Simulation summary

We ran r²SCAN+rVV10 on a nitrogen dopant on an oxygen site (site 1 of 4) in MgSn₂ZnO₄ [Pm, #6] (1 out of 16) and found that its computed widest gap near the Fermi level is 1.566 eV and its computed gap between filled and empty levels is 0.081 eV.
We ran r²SCAN+D3(BJ) on a boron dopant on a carbon site (site 4 of 8) in Ta₄MoSi₃C₈ [P3m1, #156] (1 out of 24) and found that its density of states within about 0.4 eV of the Fermi level is 0.387 states/eV per atom.
We ran r²SCAN+D3(BJ) on a tin dopant on a selenium site in 1T-VSe₂ (1 out of 18) (remark: doubtful: it includes the strain energy of another functional's geometry) and found that its substitution energy is 1.33 eV.
We ran MACE-MPA-0 (machine-learned potential) on Ba2HgAs2 [Cmc21] and found that its shear modulus (Hill average) is 16.58 GPa, its Young's modulus (Hill average) is 42.17 GPa, its Poisson's ratio (Hill average) is 0.272, its longitudinal speed of sound in a polycrystal is 2.925 km/s, its transverse speed of sound in a polycrystal is 1.637 km/s and its elastic Debye temperature is 168.2 K.
We ran SCAN on the (1 1 0) face of B₂NP [Pmc2₁, #26] (12.5 Å thick film) and found that its computed smallest direct gap is 1.516 eV.
We ran HISS on a zinc dopant on an aluminum site (next to 12 Ti) in Ti₈Al₃ [C2/m, #12] (1 out of 9) and found that its density of states within about 0.4 eV of the Fermi level is 0.576 states/eV per atom.
We ran rVV10 on a 2D slab of HfPt₂S₂Se₄ [C2/m, #12] (2 layers thick) and found that its hole mass (harmonic mean over directions) is 1.334 m_e.
When Zn₅S₂SeTe₂ [R3m, #160] is calculated with PET-OMAD-S+D3(BJ) (machine-learned potential), the shear modulus (Hill average) is 26.54 GPa, the Young's modulus (Hill average) is 69.99 GPa, the elastic constant C11 is 99.97 GPa, the elastic constant C12 is 49.10 GPa, the elastic constant C13 is 39.87 GPa and the elastic constant C33 is 122.2 GPa.
When a (112̄0) slab of LaScNi₂Si₂ (slab thickness of about 8 Å, indexed in the ordered cell, La atoms nearest the surface replaced with Lu) is calculated with hybrid DFT (HSE06), the work function is 4.36 eV.
We ran DFT (PBEsol) on the (1 1 0) face of Na₅Cl₄Br [C2/m, #12] (15.1 Å thick film) and found that its surface energy is 0.39 J/m2.
We ran hybrid DFT (HSE06) on the (010) surface of Ca2Mg3Au2Ga [Cm] (10.9 Å film) and found that its computed band gap is 0.00 eV.
When the (100) surface of AuCu2NiSn2 [C2/m] (13.0 Å film) is calculated with HSE03 (remark: doubtful: it includes the strain energy of another functional's geometry), the surface energy is 0.88 J/m2.
When Ga₂In₆Sb₅PAs₂ [Cm, #8] is calculated with DFT (PBEsol), the volume is 30.3 Å³/atom.
When the (10-10) surface of Ru5Rh [R32] (6.7 Å film) is calculated with DFT (r2SCAN), the density of states within about 0.2 eV of the Fermi level is 1.298 states/eV per atom.
We ran hybrid DFT (HSE06) on neutral antisite palladium on the copper sublattice (next to 1 As, 5 Cu and 8 Pd) in Pd₄Cu₃As [I4/mmm, #139] (supercell of 32 atoms) and found that its density of states within about 0.4 eV of the Fermi level is 0.291 states/eV per atom.
We ran rev-vdW-DF2 on Sr₂Cu [I4/mcm, #140] (remark: doubtful: it includes the strain energy of another functional's geometry) and found that its energy of formation is -0.02 eV/atom.